Task: estimate the r2SCAN meta-GGA result for the (100) surface of BaRh₂Ge₄S₆ (space group Pbca) (top layer S, then Ge, from the bulk band edges).
Answer: ionization potential 5.36 eV

Task: estimate the HSE06 hybrid DFT result for the (111̄) surface of SrV(PO₄)₂ (space group C2/m) (top layer O, then half a layer of Sr and PO, from the bulk band edges).
Answer: ionization potential 8.10 eV